Relaxed structures from a DFT study of Ir on Al's site in ScAl7N8 (Cm)

They can include metastable forms and reference structures, such as a clean host or a free molecule. Learned potentials proposed many of the starting structures, and made any amorphous part.

A periodic cell (Al27IrN32Sc4, charge -3, atomic moments summing to 0.8 μB), relaxed in r2SCAN with forces of up to 0.24 eV/Å left:
64
Lattice="-5.0116 6.3218 5.4805 5.0116 6.3218 -5.4805 -5.0257 6.3218 -5.484" pbc="T T T"
Al 0.014 11.019 -8.17
N -0.643 9.456 -7.395
Al -2.517 9.466 -7.313
Al -2.441 12.637 -7.318
N -0.541 12.637 -7.304
Sc 0.063 9.276 -5.478
N -3.078 9.487 -5.484
N 2.157 9.511 -5.482
N -2.903 12.637 -5.48
N -3.079 15.787 -5.483
Ir 0.51 6.305 -5.354
Al -5 9.49 -5.444
Sc -4.976 12.637 -5.439
Al -5.001 15.786 -5.444
Al 2.577 7.924 -4.557
Al -2.419 11.034 -4.567
N -0.542 11.091 -4.562
Al -2.418 14.241 -4.567
Al -2.587 7.859 -4.533
N -5.583 10.977 -4.481
N -5.583 14.298 -4.481
N -0.791 7.879 -4.359
N -5.546 8.044 -4.437
N -5.549 17.233 -4.437
N -3.044 11.027 -2.76
Al 0.048 11.052 -2.79
N -3.045 14.247 -2.76
N -3.114 4.726 -2.668
N 1.946 4.741 -2.718
Al 0.015 4.774 -2.736
Al -4.996 7.934 -2.689
N -3.113 7.904 -2.669
Al 0.016 7.858 -2.735
N 1.947 7.89 -2.717
Al -4.976 11.07 -2.687
Al -4.977 14.205 -2.689
N -0.569 12.638 -2.079
N -5.653 12.637 -1.98
N -0.617 6.316 -1.871
N -5.654 9.496 -1.913
Al -2.468 12.637 -1.89
N -0.508 3.142 -1.813
Al -2.412 3.161 -1.827
Al -2.505 6.315 -1.819
Al -7.527 9.487 -1.831
Al -2.411 9.468 -1.828
N -0.506 9.49 -1.813
Al -7.497 12.637 -1.803
Al -4.979 6.316 0.023
N -3.024 6.315 0.035
N -2.851 9.44 -0.002
Sc -4.945 9.679 0.003
N -8.108 12.637 -0.015
N -2.39 12.641 -0.035
Sc -0.208 12.638 -0.031
N -5.553 7.863 0.919
Al -2.438 11.031 0.92
Al -7.602 11.093 0.948
Al -2.435 4.732 0.954
Al -2.434 7.898 0.953
N -5.807 11.076 1.121
N -3.076 4.729 2.744
Al -4.964 7.901 2.691
N -3.076 7.901 2.743

A periodic cell (Al27IrN32Sc4, charge -2, atomic moments summing to 1.7 μB), relaxed in r2SCAN with forces of up to 0.20 eV/Å left:
64
Lattice="-5.0116 6.3218 5.4805 5.0116 6.3218 -5.4805 -5.0257 6.3218 -5.484" pbc="T T T"
Al 0.039 11.049 -8.175
N -0.646 9.49 -7.429
Al -2.513 9.474 -7.32
Al -2.436 12.642 -7.291
N -0.529 12.642 -7.293
Sc 0.003 9.308 -5.487
Al -4.961 9.452 -5.458
N -3.022 9.465 -5.47
N 2.084 9.452 -5.466
N -2.923 12.642 -5.464
Al -4.961 15.832 -5.457
N -3.022 15.819 -5.47
N 2.378 6.32 -5.408
Sc -5.003 12.642 -5.381
Al -2.42 11.051 -4.554
N -0.546 11.105 -4.551
Al -2.42 14.233 -4.553
Al -2.499 7.85 -4.513
Al 2.607 7.917 -4.499
N -5.607 10.91 -4.536
N -5.607 14.374 -4.536
N -5.54 8.011 -4.448
N -5.54 17.273 -4.448
N -0.669 7.835 -4.317
Al -4.971 11 -2.775
N -3.054 11.023 -2.758
Al 0.016 11.067 -2.774
Al -4.972 14.285 -2.775
N -3.054 14.262 -2.758
N -3.08 4.735 -2.67
Al 0.039 4.768 -2.662
N 1.949 4.757 -2.696
Al -4.973 7.914 -2.694
N -3.08 7.906 -2.67
Al 0.039 7.872 -2.662
N 1.95 7.885 -2.696
N -5.691 12.642 -2.286
N -0.633 12.642 -2.025
N -5.656 9.472 -1.949
Al -7.53 12.642 -1.869
N -0.513 3.135 -1.797
Al -2.421 3.154 -1.809
Al -2.48 6.32 -1.8
N -0.594 6.32 -1.821
Al -7.523 9.489 -1.839
Al -2.42 9.487 -1.809
N -0.512 9.505 -1.797
Al -2.565 12.642 -1.811
Ir -4.994 12.642 -0.364
Al -4.97 6.32 0.028
N -3.019 6.32 0.042
N -2.927 9.51 0.014
Sc -5.008 9.654 -0.006
N -8.048 12.642 -0.028
Sc -0.147 12.642 -0.027
Al -2.46 4.704 0.941
N -5.558 7.857 0.929
Al -2.46 7.936 0.941
Al -2.405 11.046 0.981
Al -7.511 11.111 0.967
N -5.681 11.127 1.163
N -3.101 4.724 2.739
Al -4.996 7.895 2.707
N -3.101 7.916 2.739

A periodic cell (Al55IrN64Sc8), relaxed in r2SCAN:
128
Lattice="-10.0372 -6.3218 -0.0035 10.0372 -6.3218 0.0035 0.0141 -6.3218 10.9645" pbc="T T T"
N -2.952 -9.479 0.013
Al 0.015 -9.479 0.034
N 1.978 -9.493 0.028
Sc -5.023 -9.375 0.014
N 2.081 -6.322 0.012
Al 5.049 -6.322 0.035
N 6.993 -6.322 0.023
Sc -5.023 -3.268 0.015
N -2.951 -3.164 0.013
Al 0.015 -3.164 0.034
N 1.978 -3.151 0.028
Al -2.463 -11.058 0.937
Al -2.506 -7.893 0.949
Al 2.572 -7.895 0.946
Al 7.574 -7.907 0.941
Al -2.506 -4.75 0.949
Al 2.572 -4.749 0.946
N -0.559 -11.005 0.973
Al 2.555 -11.04 1.015
N -0.606 -7.985 0.989
Al -7.484 -7.926 1.011
N 4.456 -7.847 0.97
N 4.456 -4.796 0.969
N -0.606 -4.658 0.988
N -0.558 -1.637 0.972
N -5.646 -7.816 1.199
N -5.646 -4.826 1.2
Al -4.981 -11.069 2.738
Al 0.032 -7.921 2.745
Al 5.057 -7.897 2.742
Al 0.032 -4.723 2.745
N -3.07 -11.073 2.753
Al 0.013 -11.056 2.76
N 1.91 -11.064 2.79
Al -10.025 -7.909 2.756
N -8.128 -7.902 2.787
N -3.059 -7.876 2.785
N 1.946 -7.924 2.755
N 6.968 -7.893 2.757
N -3.059 -4.768 2.785
N 1.946 -4.72 2.755
Al -4.952 -7.859 2.864
Al -4.952 -4.784 2.865
N -0.624 -9.484 3.538
N 4.402 -6.322 3.527
N -0.624 -3.16 3.538
Al -2.501 -9.481 3.642
Al 7.536 -9.484 3.645
Al 2.517 -6.322 3.633
Al -2.451 -12.644 3.661
N -0.539 -12.643 3.677
Al 2.514 -12.644 3.686
Al -7.456 -9.476 3.666
N -5.537 -9.485 3.68
Al 2.582 -9.49 3.669
N 4.501 -9.481 3.684
N -5.638 -6.322 3.665
Al -2.41 -6.322 3.683
N -0.498 -6.322 3.671
N -2.963 -12.644 5.483
Al 0.035 -12.643 5.521
N 1.978 -12.644 5.528
N -7.983 -9.469 5.479
Al -4.972 -9.465 5.505
N -3.016 -9.475 5.5
Sc -0.012 -9.485 5.479
N 2.054 -9.497 5.482
Al 5.065 -9.5 5.508
N 7.021 -9.491 5.503
Sc 10.025 -9.48 5.483
N -2.928 -6.322 5.501
Al 0.051 -6.322 5.518
N 2.006 -6.322 5.497
Sc 4.998 -6.322 5.483
Sc 5.04 -12.644 5.571
Al -2.459 -14.209 6.421
Al 2.551 -14.239 6.446
Al -2.46 -11.078 6.421
Al 7.586 -11.078 6.444
Al -7.48 -11.029 6.407
Al 2.551 -11.049 6.445
N -5.604 -10.935 6.422
N 4.434 -8.03 6.425
Al -2.452 -7.888 6.441
Al 2.557 -7.936 6.41
N -0.58 -14.131 6.476
N -0.58 -11.156 6.476
N 4.435 -10.959 6.503
N -5.602 -8.006 6.5
N -0.573 -7.807 6.477
N -0.573 -4.837 6.477
N -3.064 -14.254 8.225
Al 0.026 -14.201 8.239
Al -10.011 -11.07 8.23
N -8.114 -11.056 8.215
Al 0.026 -11.086 8.239
Al -4.955 -10.989 8.156
N -3.064 -11.034 8.225
Al 5.082 -7.978 8.159
Al 0.026 -7.895 8.233
N 1.923 -7.911 8.218
N 1.936 -14.209 8.257
N 1.936 -11.079 8.256
N 6.973 -11.053 8.255
Al 5.058 -11.045 8.262
Al -4.979 -7.922 8.259
N -3.064 -7.913 8.252
N -5.58 -12.645 8.766
Al -7.457 -12.644 8.992
N -0.64 -12.644 9.04
N -5.643 -9.486 9.031
N 4.394 -9.481 9.034
Al 2.514 -15.805 9.13
Al -2.539 -12.644 9.12
Al 2.591 -12.644 9.148
Al 7.545 -12.644 9.149
Al 2.513 -9.483 9.129
N -0.595 -6.322 9.064
Al -2.432 -15.803 9.152
N -0.518 -15.803 9.153
N 4.504 -12.644 9.154
Al -2.432 -9.485 9.152
N -0.518 -9.485 9.153
Ir -5.325 -12.643 10.761
Sc -9.894 -12.643 10.948
N -7.71 -12.644 10.907
N -3.084 -12.643 10.948
Sc 0.022 -12.644 10.963

A periodic cell (Al55IrN64Sc8, charge +2), relaxed in r2SCAN:
128
Lattice="-10.0372 -6.3218 -0.0035 10.0372 -6.3218 0.0035 0.0141 -6.3218 10.9645" pbc="T T T"
N -2.919 -9.494 0.002
Al 0.021 -9.465 0.02
N 1.984 -9.466 0.015
N -3.155 -6.322 0.014
Al 5.078 -6.322 0.026
N 7.025 -6.322 0.019
Al 0.021 -3.178 0.02
N 1.984 -3.18 0.015
N -2.919 -3.149 0.002
Al -2.423 -11.067 0.943
Al 2.576 -7.877 0.95
Al 7.614 -7.898 0.947
N -0.523 -10.994 0.972
Al 2.485 -10.997 0.992
Al -7.553 -7.97 0.988
N -0.595 -7.976 0.98
Al -2.475 -7.916 0.951
N 4.462 -7.814 0.986
Al 2.576 -4.767 0.95
N 4.462 -4.831 0.986
Al -2.475 -4.727 0.951
N -0.595 -4.667 0.98
N -0.523 -1.648 0.971
N -5.641 -7.866 1.062
N -5.64 -4.779 1.063
Al -4.953 -11.089 2.745
N -3.047 -11.078 2.749
Al 0.044 -7.916 2.744
N 1.956 -7.917 2.75
Al 5.084 -7.878 2.749
Al 0.044 -4.728 2.744
Al 0.032 -11.049 2.763
N 1.942 -11.049 2.777
Al -10.005 -7.916 2.759
N -8.095 -7.917 2.774
Al -4.922 -7.894 2.836
N -3.053 -7.888 2.764
N 6.991 -7.888 2.752
Al -4.921 -4.75 2.836
N -3.053 -4.757 2.764
N 1.956 -4.728 2.751
N -0.606 -9.48 3.538
N -5.627 -6.322 3.538
N 4.413 -6.323 3.538
N -0.606 -3.163 3.537
Al -2.48 -9.491 3.643
Al 7.557 -9.475 3.647
Al 2.525 -6.323 3.638
Al -2.419 -12.644 3.662
N -0.504 -12.644 3.669
Al 2.519 -12.644 3.657
Al -7.449 -9.494 3.666
N -5.524 -9.489 3.658
Al 2.589 -9.472 3.669
N 4.513 -9.477 3.661
Al -2.403 -6.322 3.671
N -0.497 -6.322 3.664
N -2.937 -12.643 5.481
Al 0.062 -12.644 5.516
N 2.018 -12.644 5.504
Sc 5.023 -12.644 5.503
N -7.955 -9.479 5.479
Al -4.956 -9.479 5.509
N -3.008 -9.484 5.495
Sc 0.01 -9.482 5.48
N 2.083 -9.487 5.482
Al 5.081 -9.486 5.512
N 7.03 -9.481 5.498
N -2.944 -6.322 5.481
Al 0.059 -6.322 5.511
N 2.014 -6.322 5.497
Sc 5.031 -6.322 5.475
Sc 0.01 -3.161 5.48
Al -2.434 -14.207 6.418
Al 2.571 -14.24 6.434
Al -2.434 -11.08 6.418
Al 7.593 -11.08 6.429
Al -7.472 -11.041 6.41
Al 2.571 -11.047 6.434
Al -2.445 -7.885 6.425
Al 2.566 -7.924 6.413
N -0.555 -14.128 6.474
N -0.556 -11.159 6.473
N -5.587 -10.965 6.457
N 4.46 -10.963 6.481
N -5.578 -8.002 6.478
N 4.45 -8.001 6.46
N -0.563 -7.806 6.47
N -0.563 -4.837 6.47
N -3.052 -14.248 8.233
Al 0.047 -14.197 8.234
N 1.96 -14.204 8.245
Al -9.997 -11.071 8.22
N -8.085 -11.062 8.228
Al 0.047 -11.09 8.234
N 1.959 -11.084 8.245
Al 5.085 -11.056 8.234
N 6.992 -11.052 8.246
Al -4.928 -10.977 8.176
N -3.052 -11.04 8.233
Al 5.109 -7.989 8.179
Al -4.952 -7.909 8.23
N -3.045 -7.913 8.243
Al 0.041 -7.895 8.224
N 1.952 -7.904 8.231
Al -7.474 -12.644 9.03
N -5.544 -12.644 9
N -5.619 -9.481 9.041
N 4.418 -9.485 9.045
Al -2.4 -15.81 9.133
N -0.494 -15.801 9.142
Al 2.524 -15.792 9.122
Al -2.521 -12.644 9.115
N -0.636 -12.644 9.051
Al 2.615 -12.644 9.137
N 4.531 -12.644 9.149
Al 7.566 -12.644 9.136
Al -2.401 -9.478 9.133
N -0.495 -9.487 9.142
Al 2.524 -9.496 9.122
N -0.574 -6.322 9.053
Sc -9.913 -12.643 10.944
N -7.705 -12.645 10.953
Ir -5.324 -12.644 10.961
Sc 0.059 -12.644 10.96
N 2.119 -12.644 10.964
Sc 5.084 -9.522 10.956
Sc -4.953 -9.445 10.952

A periodic cell (Al55IrN64Sc8, charge -2, atomic moments summing to 1.6 μB), relaxed in r2SCAN:
128
Lattice="-10.0372 -6.3218 -0.0035 10.0372 -6.3218 0.0035 0.0141 -6.3218 10.9645" pbc="T T T"
Al 0.028 -9.499 0.023
Sc -5.012 -9.342 0
Al 5.029 -6.322 0.027
N 6.995 -6.322 0.011
Sc -5.013 -3.301 0
Al 0.028 -3.144 0.024
Ir -4.506 -6.324 0.074
Al -2.485 -11.051 0.939
Al 2.482 -11.099 0.945
Al -7.556 -7.867 0.942
Al 2.539 -7.898 0.919
Al 7.552 -7.914 0.942
Al 2.539 -4.745 0.919
N -0.601 -10.979 0.998
N -0.524 -8.049 1.023
Al -2.415 -7.947 0.953
N 4.437 -7.845 0.955
N 4.438 -4.799 0.955
Al -2.414 -4.695 0.954
N -0.523 -4.595 1.023
N -0.601 -1.664 0.998
N -5.754 -7.847 1.087
N -5.753 -4.796 1.087
Al -4.997 -7.859 2.74
Al 5.032 -7.902 2.724
Al -4.996 -4.785 2.74
Al 5.032 -4.743 2.724
N -3.09 -11.075 2.752
N 1.891 -11.054 2.783
Al 0.003 -11.049 2.757
N -8.146 -7.912 2.779
N -3.072 -7.893 2.763
Al 0.061 -7.933 2.756
N 1.964 -7.924 2.762
N 6.947 -7.891 2.756
N -3.071 -4.751 2.762
Al 0.061 -4.711 2.757
N 1.964 -4.721 2.762
Al 0.003 -1.595 2.757
N 4.404 -6.322 3.531
Al 2.502 -12.644 3.642
Al -7.445 -9.468 3.648
Al -2.519 -9.482 3.642
N -0.638 -9.482 3.557
Al 7.518 -9.484 3.646
N -5.651 -6.322 3.591
Al -2.428 -6.322 3.646
Al 2.525 -6.322 3.634
N -0.638 -3.162 3.557
Al -2.463 -12.644 3.652
N -0.552 -12.644 3.667
N -5.533 -9.476 3.672
Al 2.592 -9.498 3.651
N 4.504 -9.49 3.674
N -0.503 -6.322 3.659
N -2.957 -12.644 5.476
Al 0.033 -12.644 5.503
N 1.984 -12.644 5.505
Sc 5.028 -12.644 5.502
N -7.959 -9.483 5.476
Al -4.983 -9.479 5.506
N -3.031 -9.478 5.494
Sc 0.011 -9.477 5.474
N 2.079 -9.483 5.479
Al 5.054 -9.486 5.509
N 7.006 -9.487 5.498
N -2.938 -6.322 5.475
Al 0.043 -6.322 5.507
N 2 -6.322 5.496
Sc 5.005 -6.322 5.485
Sc 0.01 -3.167 5.474
Al -2.463 -14.214 6.414
Al 2.565 -14.24 6.427
N -0.577 -14.14 6.446
Al -2.463 -11.073 6.414
N -0.577 -11.147 6.446
Al 7.571 -11.077 6.427
Al -7.468 -11.047 6.433
Al 2.564 -11.047 6.426
Al -2.466 -7.889 6.424
Al 2.57 -7.919 6.436
N -5.59 -10.955 6.455
N 4.443 -10.969 6.478
N -5.594 -7.995 6.475
N 4.448 -8.01 6.459
N -0.585 -7.807 6.46
N -0.585 -4.837 6.46
Al -4.984 -14.216 8.242
N -3.058 -14.243 8.212
Al 0.058 -14.216 8.206
N 1.959 -14.222 8.229
N -8.123 -11.07 8.222
Al -4.984 -11.071 8.242
Al 0.058 -11.072 8.206
N 1.959 -11.066 8.229
N -3.058 -11.044 8.213
Al 5.039 -11.032 8.249
N 6.952 -11.046 8.235
Al -4.998 -7.933 8.246
N -3.085 -7.92 8.232
Al 0.024 -7.885 8.221
N 1.914 -7.896 8.225
Al 0.024 -4.759 8.222
N -0.556 -12.644 8.939
N -5.637 -12.644 8.971
N -5.646 -9.496 9.023
N 4.391 -9.47 9.027
N -0.65 -6.322 9
Al -2.433 -15.798 9.136
N -0.519 -15.804 9.131
Al 2.515 -15.82 9.124
Al -7.47 -12.644 9.138
Al -2.458 -12.644 9.078
N 4.489 -12.644 9.142
Al 7.509 -12.644 9.116
Al -2.433 -9.49 9.137
N -0.52 -9.483 9.131
Al 2.515 -9.468 9.125
Al 2.559 -12.644 9.152
N -8.054 -12.644 10.942
N -2.902 -15.819 10.961
N 1.967 -15.816 10.963
N -2.441 -12.643 10.954
Sc -0.135 -12.644 10.954
N 2.032 -12.644 10.964
Sc 9.982 -12.644 10.95
N -2.902 -9.468 10.961
N 1.966 -9.472 10.963

A periodic cell (Al55IrN64Sc8, charge -4), relaxed in r2SCAN:
128
Lattice="-10.0372 -6.3218 -0.0035 10.0372 -6.3218 0.0035 0.0141 -6.3218 10.9645" pbc="T T T"
N -2.943 -9.48 0.003
Al 0.039 -9.502 0.04
N 1.967 -9.483 0.014
N -8.139 -6.293 0.05
N 2.006 -6.315 0.014
Al 5.021 -6.314 0.042
N 6.992 -6.324 0.02
Sc 9.939 -6.317 0.008
N -2.949 -3.171 0.011
Al 0.053 -3.138 0.041
N 1.979 -3.142 0.014
N -2.516 -6.315 0.101
Al -2.508 -11.033 0.949
Al 2.545 -7.884 0.935
Al -7.485 -7.834 0.924
Al 2.555 -4.744 0.932
Al 2.532 -11.094 0.952
N -0.626 -10.965 1.015
N -0.518 -8.059 1.041
Al -2.423 -7.925 0.96
Al 7.534 -7.93 0.954
N 4.441 -7.828 0.985
N 4.445 -4.795 0.979
Al -2.41 -4.715 0.969
N -0.51 -4.579 1.041
N -0.623 -1.675 1.01
N -5.669 -7.834 1.116
N -5.695 -4.763 1.087
Al -5.004 -11.063 2.749
Al -4.967 -7.855 2.749
Al -4.985 -4.776 2.729
N -3.086 -11.068 2.771
Al 0.012 -11.05 2.759
N 1.902 -11.049 2.791
Al -10.021 -7.914 2.751
N -8.13 -7.908 2.774
N -3.05 -7.883 2.778
Al 0.082 -7.93 2.766
N 1.985 -7.916 2.788
Al 5.033 -7.893 2.762
N 6.951 -7.897 2.773
N -3.06 -4.76 2.774
Al 0.087 -4.711 2.766
N 1.988 -4.723 2.786
Al 2.511 -12.642 3.642
Al -2.496 -9.475 3.645
N -0.617 -9.48 3.568
Al 7.536 -9.492 3.648
N -5.644 -6.314 3.579
N 4.446 -6.317 3.616
N -0.618 -3.161 3.563
Al -2.484 -12.643 3.676
N -0.56 -12.644 3.671
Al -7.435 -9.455 3.659
Al 2.606 -9.504 3.669
N 4.515 -9.507 3.672
N -5.525 -9.445 3.656
Al -2.397 -6.32 3.653
N -0.475 -6.319 3.679
Al 2.568 -6.319 3.676
N -2.973 -12.648 5.5
Al 0.027 -12.647 5.506
N 1.969 -12.648 5.498
N -7.97 -9.471 5.483
N -3.003 -9.458 5.491
Sc 0.016 -9.483 5.493
N 2.071 -9.501 5.491
Al 5.079 -9.543 5.488
N 7.036 -9.518 5.492
Al -4.956 -9.417 5.461
Sc -4.971 -6.329 5.466
N -2.9 -6.327 5.481
Al 0.084 -6.326 5.535
N 2.038 -6.326 5.537
Sc 0.012 -3.17 5.49
Sc -5.067 -12.654 5.662
Al -2.467 -14.225 6.425
Al 2.554 -14.23 6.433
N -0.58 -14.141 6.445
N -0.584 -11.154 6.449
Al -2.467 -11.076 6.428
Al 2.558 -11.067 6.434
Al 7.6 -11.088 6.439
N 4.441 -11.03 6.45
N -5.581 -10.823 6.375
N 4.459 -8.139 6.425
Al -2.438 -7.887 6.438
Al -7.435 -11.026 6.474
N -5.597 -7.954 6.461
Al 2.608 -7.95 6.479
N -0.564 -7.808 6.481
N -0.562 -4.845 6.48
N -3.036 -14.301 8.197
Al 0.004 -14.2 8.227
N 1.92 -14.211 8.233
Al -9.992 -11.091 8.244
Al 0.005 -11.103 8.229
N 1.914 -11.095 8.23
Al 5.043 -11.097 8.218
N 6.958 -11.073 8.236
Al -4.963 -10.973 8.18
N -3.05 -11.007 8.212
Al -5.001 -7.915 8.232
N -3.083 -7.92 8.238
Al 0.044 -7.89 8.247
N -5.68 -12.599 8.285
N -8.123 -11.064 8.254
Al 5.06 -7.966 8.288
N 1.913 -7.921 8.251
N -0.659 -12.652 8.968
N 4.352 -9.6 8.957
N -5.678 -9.446 8.987
N -0.652 -6.331 9.008
Al -2.435 -15.809 9.144
Al 2.496 -15.812 9.126
Al 7.517 -12.654 9.125
Al 2.51 -9.495 9.121
N -0.522 -15.817 9.152
Al -7.351 -12.675 9.167
Al -2.691 -12.666 9.207
N 4.479 -12.666 9.151
Al 2.541 -12.649 9.166
Al -2.433 -9.495 9.155
N -0.523 -9.485 9.155
Ir -5.21 -12.878 10.39
Sc -5.031 -15.628 10.877
Sc -5.035 -9.62 10.933
Sc -0.202 -12.642 10.957

A periodic cell (Al55IrN64Sc8, charge -3, atomic moments summing to 0.8 μB), relaxed in r2SCAN:
128
Lattice="-10.0372 -6.3218 -0.0035 10.0372 -6.3218 0.0035 0.0141 -6.3218 10.9645" pbc="T T T"
N -2.959 -9.463 0.011
Al 0.052 -9.505 0.043
N 1.985 -9.502 0.016
Sc -0.192 -6.322 0
N 2.019 -6.322 0.015
Al 5.027 -6.321 0.039
N 6.997 -6.322 0.022
Sc 9.901 -6.322 0.014
N -2.959 -3.181 0.01
Al 0.052 -3.138 0.043
N 1.985 -3.142 0.016
N -8.176 -6.322 0.058
N -2.497 -6.322 0.081
Al 2.55 -7.894 0.932
Al 2.55 -4.749 0.932
Al 2.518 -11.122 0.957
Al -2.511 -11.026 0.951
N -0.63 -10.958 1.017
N -0.506 -8.061 1.04
Al -2.403 -7.92 0.966
N 4.448 -7.851 0.967
Al 7.526 -7.939 0.954
Al -7.519 -7.843 0.954
N 4.448 -4.792 0.966
Al -2.403 -4.724 0.966
N -0.505 -4.582 1.04
N -0.63 -1.685 1.017
N -5.692 -7.806 1.113
N -5.691 -4.838 1.112
Al -5.002 -11.062 2.738
Al 5.036 -7.904 2.742
N -3.089 -11.068 2.77
N 1.902 -11.054 2.793
Al 0.01 -11.048 2.761
Al -10.027 -7.916 2.758
N -8.135 -7.912 2.79
Al -4.974 -7.852 2.757
N -3.056 -7.882 2.776
Al 0.081 -7.933 2.768
N 1.984 -7.922 2.781
N 6.949 -7.898 2.774
Al -4.973 -4.792 2.757
N -3.056 -4.762 2.775
Al 0.082 -4.71 2.768
N 1.984 -4.721 2.781
Al -2.502 -9.474 3.648
N -0.622 -9.48 3.57
N -5.642 -6.322 3.607
N 4.432 -6.322 3.572
N -0.621 -3.163 3.57
Al -2.472 -12.644 3.667
N -0.555 -12.643 3.674
Al 2.51 -12.644 3.655
Al -7.438 -9.461 3.664
N -5.526 -9.456 3.661
Al 2.6 -9.504 3.667
N 4.511 -9.51 3.663
Al 7.536 -9.491 3.651
Al -2.4 -6.322 3.658
N -0.478 -6.322 3.677
Al 2.551 -6.322 3.66
N -2.962 -12.644 5.494
Al 0.031 -12.644 5.511
N 1.975 -12.644 5.51
Sc -10.022 -9.487 5.488
N -7.963 -9.474 5.489
N -3.01 -9.463 5.498
Sc 0.016 -9.479 5.492
N 2.075 -9.492 5.491
Al 5.074 -9.53 5.48
N 7.027 -9.503 5.5
Al -4.964 -9.436 5.478
Sc -4.977 -6.322 5.496
N -2.906 -6.322 5.487
Al 0.071 -6.322 5.53
N 2.028 -6.322 5.523
Sc -5.048 -12.644 5.566
Al -2.457 -14.215 6.428
Al 2.56 -14.231 6.438
Al -2.457 -11.073 6.428
Al 2.56 -11.057 6.438
Al 7.596 -11.08 6.443
N -5.584 -10.873 6.396
N 4.454 -8.093 6.398
Al -2.441 -7.886 6.439
N -0.576 -14.137 6.455
N -0.576 -11.15 6.455
Al -7.449 -11.033 6.461
N 4.443 -10.998 6.47
N -5.595 -7.967 6.467
Al 2.589 -7.933 6.463
N -0.565 -7.806 6.48
N -0.565 -4.838 6.48
N -3.042 -14.272 8.217
Al 0.024 -14.2 8.23
N 1.934 -14.211 8.239
Al -9.996 -11.083 8.243
N -8.117 -11.064 8.249
Al 0.025 -11.087 8.229
N 1.934 -11.077 8.239
Al 5.041 -11.06 8.24
N 6.956 -11.052 8.244
Al -4.951 -10.984 8.174
N -3.042 -11.015 8.217
Al 5.087 -7.982 8.176
Al -4.996 -7.906 8.237
N -3.082 -7.914 8.24
Al 0.041 -7.882 8.246
N 1.92 -7.902 8.252
N -5.636 -12.645 8.462
N -0.625 -12.644 8.965
N 4.376 -9.518 8.983
N -5.662 -9.448 8.98
N -0.654 -6.322 9.004
Al 2.511 -15.811 9.126
Al 7.514 -12.644 9.123
Al 2.511 -9.477 9.125
Al -2.432 -15.8 9.157
N -0.518 -15.809 9.157
Al -7.404 -12.644 9.183
Al -2.595 -12.644 9.19
Al 2.55 -12.644 9.167
N 4.486 -12.644 9.151
Al -2.432 -9.488 9.157
N -0.518 -9.478 9.157
Ir -5.28 -12.644 10.479
Sc -5.04 -15.627 10.93
Sc -5.039 -9.659 10.931
